With rev-vdW-DF2, we obtain for the AbA–BcB stacking of bilayer MoSSe with its S-Mo-Se sheets in S-to-S contact (stacking listed bottom to top, anions in uppercase, under an out-of-plane electric field D/ε0, positive pointing up, fixed atomic positions) (remark: not checked against measurements) an electronic polarizability per area α_⊥/ε_0 (from the slope of the potential step versus applied field) of 10.93 Å.

With r²SCAN, we obtain for one H atom captured by the Rh monovacancy in RhSi (rhodium monosilicide) (#62) (hydrogen with 1 Rh and 1 Si in its coordination shell) a net Bader charge of hydrogen of -0.38 e and a Bader atomic volume of hydrogen of 5.2 Å³.

With transition-state theory on RPBE//r2SCAN+rVV10, we obtain for the reaction O-Si(OEt)3* + H → O-Si(OEt)2(OCHMe)* + H2 (hydrogen abstraction by a radical; following O-H* + Si(OEt)4 → O-Si(OEt)3* + EtOH; the grafted Si is bonded to one O of the surface) on α-cristobalite SiO₂(101) with a single-silanol density of 4.9 nm⁻² (A_cell = 1.63 nm²) (remark: not checked against measurements) a common logarithm of the reaction rate in s⁻¹ per open site under 1 Torr of reactant gas at 100 °C of 4.9, a common logarithm of the reaction rate in s⁻¹ per open site under 1 Torr of reactant gas at 200 °C of 5.1, a common logarithm of the reaction rate in s⁻¹ per open site under 1 Torr of reactant gas at 300 °C of 5.2 and a common logarithm of the reaction rate in s⁻¹ per open site under 1 Torr of reactant gas at 400 °C of 5.3.

With r2SCAN-D4//ωB97X-D3(BJ), we obtain for the gas-phase ion-pair formation e⁻ + GaMe(SMe) → GaMe⁺ + SMe⁻ + e⁻ (remark: not checked against measurements) a 0 K thermochemical limit for the reaction of 8.01 eV.

Calculations on Mo(CO)6 adsorbed on β-Si3N4(0001) with 6.0 OH and 6.0 NH per nm² (coverage 0.67 per nm², intact) with ωB97M-V//r2SCAN+rVV10 (remark: not checked against measurements; the surface is metastable, as it has a lower form) yield an adsorbate binding energy E_b (more negative = stronger binding) of -0.69 eV.

Calculations on the gas-phase reaction e + SnO(OH)₂ → OH⁺ + SnO(OH) + 2e with ωB97M-V//ωB97X-D3(BJ) (remark: not checked against measurements) yield a 0 K thermochemical limit for the reaction of 15.81 eV.

With r2SCAN molecular dynamics, we obtain for one impact of a neutral 6.8 eV Xe atom on bare Pt(111) (incident at 45° from the normal, on a line that passes 0.70 Å from Pt at the top and 1.57 Å from Pt at the top, slab at 0 K, depths below the host's highest atom, negative above it) (remark: one trajectory, not a mean) a ΔE_pot at 129.4 fs of 3.39 eV, a ΔE_pot at 141.4 fs of 2.79 eV, a ΔE_pot at 201 fs of 1.98 eV, a ΔE_pot at 230.1 fs of 2.21 eV, a ΔE_pot at 259.1 fs of 2.17 eV and a ΔE_pot at 317.6 fs of 1.72 eV.

Calculations on the C11b MoSi2(110) / 7.1 Cl atoms per nm² / C11b MoSi2(110) junction (listed from the bottom up, close-packed rows parallel) with PBEsol + Landauer transport (remark: the same calculation in r2SCAN missed its lab check on sharp joins of pure metals; an idealized interface; sensitive to the cell, as the crystal has few channels) yield an AR of 17.2 fΩ m², an average electron reflection coefficient of 67.6 % and a G/A (Landauer) of 0.03933 ×10¹⁵ S/m².